Calculated properties

Na₂Mg₃P₂S (P4/mmm), -0.8% biaxial strain in the (001) plane by DFT-PBEsol -> lattice constant a 3.816 Å, lattice constant c 10.17 Å, density 2.387 g/cm³, mean distance to the nearest neighbour 2.603 Å, shortest distance from Na to its first shell of neighbours 2.698 Å, longest distance from Na to its first shell of neighbours 3.281 Å
BiAgO₂ (P4mm) by SevenNet-l3i5+D3(BJ) (machine-learned potential) (remark: doubtful: the cell is unstable against strain in DFT) -> elastic constant C11 59.80 GPa, elastic constant C12 94.73 GPa, elastic constant C13 35.70 GPa, elastic constant C33 40.71 GPa, elastic constant C44 14.27 GPa
InNi₂Sb (Pmn2₁), -4.5% uniaxial strain along [001], other dimensions held by DFT (LDA) -> density of states within about 0.2 eV of the Fermi level 0.408 states/eV per atom, energy relative to the unstrained cell 14.44 meV/atom, uniaxial stress, positive in tension -6.656 GPa
Mn₂CrLi₂O₇ (P1̄) by PBE+U -> largest spin moment on one atom 3.160 μB
Ir₆VScB (F4̄3m) by MACE-MPA-0 (machine-learned potential) -> bulk modulus 292 GPa
GeSi₂N₄ (Pm), +0.5% uniaxial strain along [100] by GFN1-xTB (tight binding) -> computed band gap 3.93 eV
Ag2LiCl2Br (P3m1), -1.5% biaxial strain in the (0001) plane by DFT-PBEsol -> strain normal to the (0001) plane 1.981 %
VFeRu₂ (Fm3̄m) by DFT-PBEsol -> elastic constant C12 199.6 GPa, elastic constant C44 132.6 GPa, largest spin moment on one atom 2.917 μB, Poisson's ratio (Hill average) 0.312, longitudinal speed of sound in a polycrystal 6.324 km/s, transverse speed of sound in a polycrystal 3.303 km/s
rhombohedral TiBaO₃ (R3m), -0.8% uniaxial strain along [0001] by GW (G₀W₀@LDA) -> computed smallest direct gap 4.225 eV; vs experiment: unstrained TiBaO3 (tetragonal, P4mm): smallest direct gap = 3.13 eV (single crystal, 298 K, from k^2 extrapolation, optical absorption edge)
Nb₂ZrCN₂ (Immm), on the lattice of TaNb2CN2 by DFT-PBE -> mean distance to the nearest neighbour 2.191 Å, mean distance from the Zr site to its 6 nearest neighbours 2.237 Å
ReSnSe₄ (P6̄m2) by optB88-vdW -> density of states within about 0.2 eV of the Fermi level 0.568 states/eV per atom
ordered Ga₀.₅Al₀.₅P₀.₇₅As₀.₂₅ (Pm), +2.4% biaxial strain in the (100) plane by DFT-PBEsol -> lattice constant a 6.691 Å, lattice constant b 3.991 Å, lattice constant c 6.905 Å, density 3.463 g/cm³, mean distance to the nearest neighbour 2.386 Å, shortest distance from Al to its first shell of neighbours 2.390 Å
Zn₂SO₄ (P2/c), +1.5% biaxial strain in the (001) plane by PBE+D3(BJ) -> longest distance from O to its first shell of neighbours 1.510 Å, strain normal to the (001) plane -1.397 %
MoTaS₂Se₂ (P6̄m2), -3% biaxial strain in the (0001) plane by DFT-PBE -> computed band gap 0.00 eV
LiPSe₂ (Cc), +1.6% biaxial strain in the (100) plane by HSE06@PBE -> computed smallest direct gap 1.828 eV
VReS4, sheet, +1% biaxial strain in its plane by DFT-PBEsol -> electron affinity 4.55 eV